| formula | symmetry | theory | result |
|---|---|---|---|
| monoclinic Ga$_{4}$P$_{3}$As | Pm, no. 6 | r²SCAN | V/N 20.8 Å^3/atom |
| tetragonal TaSbO$_{5}$ | I4mm, no. 107 | GGA-PBEsol | lattice parameter a 5.297 Å; cell length c 9.255 Å; density 4.895 g/cm³; mean nearest-neighbour (NN) spacing 1.902 Å |